Calculated properties

rev-vdW-DF2 gives the tin tantalum molybdenum sulfide SnTaMoS6 (space group P3m1, #156) a cell volume per atom of 19.8 A^3/atom.